TS of the protolysis Ga(C2H5)2I(g) + HI(g) → Ga(C2H5)I2(g) + C2H6(g), reaction path with spin multiplicity 1
functional: ωB97X-D3(BJ)
Ga-C distance (breaking bond): 2.08 Å
Ga-C Mayer bond order (breaking bond): 0.76
H-I distance (breaking bond): 1.79 Å
H-I Mayer bond order (breaking bond): 0.62
Ga-I distance (forming bond): 2.84 Å
Ga-I Mayer bond order (forming bond): 0.40

gas-phase ligand-exchange reaction Ga(C2H5)3 + Ga(CH3)3 → Ga(C2H5)2(CH3) + Ga(C2H5)(CH3)2
functional: ωB97X-D3(BJ)
Ga-C distance (new bond in the first product): 1.97 Å
Ga-C Mayer bond order (new bond in the first product): 1.05
Hirshfeld charge on the Ga in the first product: 0.51 e
Ga-C distance (new bond in the second product): 1.98 Å
Ga-C Mayer bond order (new bond in the second product): 0.99
Hirshfeld charge on the Ga in the second product: 0.51 e

encounter complex in the gas-phase protolytic reaction of Ga(CH3)F2 with HF yielding GaF3 and CH4, in the singlet electronic state
functional: ωB97X-D3(BJ)
Ga-C distance (bond that the reaction breaks): 1.93 Å
Ga-C Mayer bond order (bond that the reaction breaks): 1.11
H-F distance (bond that the reaction breaks): 0.97 Å
H-F Mayer bond order (bond that the reaction breaks): 0.84
Ga-F distance (bond that the reaction forms): 2.21 Å
Ga-F Mayer bond order (bond that the reaction forms): 0.27